Calculated properties

As substituting for Si in silicon carbide (SiC) in #166 (1/14 substitution) was studied in WC (remark: doubtful: it includes the strain energy of another functional's geometry), where its energy of substitution equals 1.91 eV. A neutral Ge-site vacancy in scheelite hafnium germanate (pure-element reservoirs, 24-atom supercell) was studied in DFT (PBE), where its formation energy equals 10.45 eV. A (010) slab of ZrSn$_{2}$ in #70 (slab thickness = 9.7 Å) was studied in r2SCAN meta-GGA, where its electronic DOS in a window of about ±0.2 eV centered on the Fermi energy equals 0.541 states/eV per atom. B4SbAs3 in P-43m was studied in DFT-LDA, where its Hill-averaged shear modulus G$_{H}$ equals 120.8 GPa, its Hill Young's modulus E$_{H}$ equals 277.7 GPa, its ν$_{VRH}$ equals 0.150, its Vickers hardness predicted by an empirical model equals 18.24 GPa, its longitudinal wave speed c$_{L}$ in a polycrystal equals 7.187 km s⁻¹ and its polycrystalline shear wave velocity equals 4.613 km s⁻¹. B3P2N in Cmc21 was studied in PET-OMat-S (machine-learned potential), where its bulk modulus equals 198 GPa. WHfO4 in Pmmm was studied in DFT (PBE), where its V/N equals 12.2 Å³ per atom. Rh in Fm-3m was studied in r2SCAN meta-GGA, where its lattice parameter along the a axis equals 3.804 Å. In the lab, it shows a = 3.804 Å (fcc). Ge substituting for Al (site 2 of 4) in TiTaAl$_{4}$ in #74 (1/16 substitution) was studied in DFT (PBE), where its lattice parameter along the a axis equals 3.954 Å, its unit cell dimension b equals 3.968 Å, its lattice parameter c equals 24.60 Å, its ⟨d⟩ from the doped site to its 12 NNs equals 2.824 Å and its ΔV$_{atom}$/V$_{atom}$ equals 0.054 %.